DFT results

HSE12s gives NiAu2Zn (space group P4/mmm) (remark: doubtful) a density of states N(E) averaged over approximately EF ± 0.4 eV of 0.229 states/eV per atom.
B3PW91 predicts that P substituting for Sb in ThRhSb (space group F-43m) (1 in 8) has a calculated largest energy gap near the Fermi level of 1.544 eV and a calculated HOMO-LUMO gap of 1.544 eV.
PET-OMat-S (machine-learned potential) predicts that a neutral vacancy on the silver sublattice (site 1 of 2) in Ag3Pd (space group Pmmn, no. 59) (Pd-rich limit, 32-atom supercell) has a ΔEf of 0.96 eV.
vdW-DF-cx predicts that Sn2Pb5TlS4Se4 (space group P1, no. 1) (intermediate pair) (remark: doubtful: it includes the strain energy of another functional's geometry) has an E(pair) − E(isolated defects) of 0.163 eV.
TASK predicts that Al3Cu2 (space group P-3m1, no. 164) has a density of states N(E) averaged over approximately EF ± 0.4 eV of 0.197 states/eV per atom.
rev-vdW-DF2 gives TlInCdGeSe4 (space group I222) an atomic volume of 27.6 Å3/atom.
revTPSS predicts that Rh3CaO4 (space group Pm-3n, no. 223) has a density of states N(E) averaged over approximately EF ± 0.4 eV of 0.887 states/eV per atom.
r2SCAN+D3(BJ) gives Bi2Ge2O7(110) surface (space group C2/m, no. 12) (5.7 Å thick film) an ionisation energy of 6.74 eV.
HISS gives Y5LaAs6(010) surface (space group C2/m, no. 12) (18.5 Å thick film) (remark: doubtful: it includes the strain energy of another functional's geometry) a surface formation energy of 1.53 J m-2.
SevenNet-l3i5 (machine-learned potential) predicts that F substituting for N (site 1 of 2) in Zr3CN2 (space group P-6m2) (1 in 12) has an energy of substitution of -1.07 eV.
DFT (LDA) predicts that Ga2Y2Se(11-20) surface (space group R-3m, no. 166) (4.1 Å thick film) has a vacuum work function of 3.88 eV.
DFT-PBEsol gives Zn2PdHf(110) surface (space group F-43m, no. 216) (4.4 Å thick film) a surface formation energy of 1.56 J m-2.
DFT (LDA) gives a cadmium dopant on a silver site (next to 8 Ag and 4 Sn) in SnGa2In2Ag7 (space group Cmmm, no. 65) (substitution level 1/14) (remark: doubtful: it includes the strain energy of another functional's geometry) an energy of substitution of 0.09 eV.
DFT-HSE06 gives Cd substituting for Mg in MgTiZn6 (space group P4/mmm) (1 in 4) (remark: doubtful: it relaxed to a cell whose proportions differ from the given one's by over 8%) a density of states N(E) averaged over approximately EF ± 0.4 eV of 0.327 states/eV per atom.
DFT-HSE06 gives a neutral N vacancy (next to 2 Al and 2 Ga) in InGaAl3N5 (space group Cm) (30-atom cell) (remark: doubtful: the run may have ended in a false, metastable or unconverged electronic or spin state) a calculated largest energy gap near the Fermi level of 2.875 eV, a calculated HOMO-LUMO gap of 0.000 eV, a total spin magnetic moment of the cell of 0.000 μB and a largest local magnetic moment (spin contribution) of 0.000 μB.
DFT-r2SCAN predicts that a neutral Sc vacancy in LuScZrO5 (space group Cmc21) (32-atom cell, from the pure elements) has a ΔEf of 14.53 eV.
DFT-r2SCAN predicts that a (101) thin film of Al4PtGe (around 14 Å in thickness, indices relative to the ordered structure's axes, outermost Al exchanged for Ga) has a density of states N(E) averaged over approximately EF ± 0.2 eV of 0.254 states/eV per atom.
DFT-HSE06 gives Pd3HfSc2Ge3 (space group Amm2, no. 38) (remark: doubtful: it includes the strain energy of another functional's geometry) a formation energy of -1.04 eV/atom.
r2SCAN+D3(BJ) predicts that neutral tellurium on the antimony site (site 2 of 4) in Sb6STe8 (space group Cm, no. 8) (periodic cell with 30 atoms) has an avg. 1NN radial relaxation around the defect (+ outward, − inward) of 0.050 Å and a maximum host-atom displacement of 0.289 Å.
DFT-PBEsol gives Hf substituting for Yb (3-fold site) in Yb5Cu2Cd (space group Fmmm) (1 in 20) (remark: doubtful) an energy of substitution of 1.13 eV.
DFT (LDA) predicts that SnCu2Te3(100) surface (space group Imm2, no. 44) (4.3 Å thick film) has an ionisation energy of 4.76 eV.
AM05 gives Ti2ZrHfN4 (space group P4mm, no. 99) a density of states N(E) averaged over approximately EF ± 0.4 eV of 0.395 states/eV per atom.
PET-OMat-S (machine-learned potential) predicts that a neutral Na interstitial in NaGeP (space group R3m) (48-atom cell, from the pure elements) has a ΔEf of 0.92 eV.
DFT-r2SCAN predicts that a lanthanum dopant on a tantalum site in D022 Al3Ta (space group I4/mmm, no. 139) (substitution level 1/9) has a unit-cell parameter a of 3.877 Å, a lattice constant c of 8.636 Å, an average of the 12 shortest interatomic distances from the doping site of 2.940 Å and a lattice volume change on a per-atom basis of 3.773 %.
DFT-PBEsol gives HgAg2Yb3Ge3 (space group Amm2, no. 38) a speed of sound (longitudinal, polycrystalline) of 3.520 km s⁻¹, an isotropic aggregate VS of 1.942 km s⁻¹ and a Debye characteristic temperature from elastic data of 235.8 K.
DFT-HSE06 predicts that the (010) surface of CdHgSe2 (space group Cm) (6.5 Å film) has a mean NN distance of 2.608 Å, a geometric slab thickness excluding atomic radii of 4.706 Å and a min. internuclear distance of 2.580 Å.
DFT-PBEsol gives neutral vanadium on the cobalt site (next to 12 Co) in Co7V (space group Fm-3m, no. 225) (Co-rich limit, 32-atom supercell) (remark: doubtful) a ΔEf of -0.99 eV.
BLYP predicts that Rh substituting for In in Ni3In (space group P63/mmc) (1 in 6) (remark: doubtful: the average over energy may be far from the value at the Fermi level itself, and can even change the other way) has a spin polarization near the Fermi level of -17.76 %.
DFT-r2SCAN predicts that VBa2S4(100) surface (space group I4/mmm, no. 139) (11.5 Å thick film) has a surface formation energy of 0.50 J m-2.
r2SCAN+SOC predicts that a gallium dopant on an aluminum site in AlPd3Pt4 (space group C2/m, no. 12) (substitution level 1/4) has a density of states N(E) averaged over approximately EF ± 0.4 eV of 0.909 states/eV per atom.
DFT-r2SCAN predicts that an iron dopant on a cobalt site in CoLa4Mg (space group F-43m, no. 216) (substitution level 1/4) has a density of states N(E) averaged over approximately EF ± 0.4 eV of 1.046 states/eV per atom.
DFT-r2SCAN predicts that a sulfur dopant on a nitrogen site in MoTiCN (space group P63mc, no. 186) (substitution level 1/8) (remark: doubtful) has an energy of substitution of 0.68 eV.